{"compound": "(100) NaMo2O5 surface", "space_group": "C2/m", "method": "PET-MAD, on structures that it relaxed and DFT didn't", "remark": "on (100), next to Mo, Na and O", "co-adsorption energy of neighbouring H2 fragments from a machine-learning interatomic potential at its own optimised geometries [eV]": 0.54}
{"compound": "(010) HgZn34PtTe36 surface", "space_group": "Cm", "method": "PET-MAD, on structures that it relaxed and DFT didn't", "remark": "on the HgZn4PtTe6 side of (010), next to Pt", "co-adsorption energy of neighbouring H2 fragments from a machine-learning interatomic potential at its own optimised geometries [eV]": -0.20}